Simulation summary

We ran r2SCAN on Hg2As3P in P21 (temperature: 600, carriers: holes, doping: 19) and found that its ratio of the maximum p-type power factor along the best axis to the worst-axis power factor at the same carrier concentration (AMSET, 600 K) is 2.0, its valence-band deformation potential is 1.8 eV, its ion-clamped dielectric constant passed to AMSET is 13.9, its static relative permittivity supplied to AMSET is 19.3, its ħω_po is 9 meV and its P-wave modulus M as provided to AMSET is 78 GPa.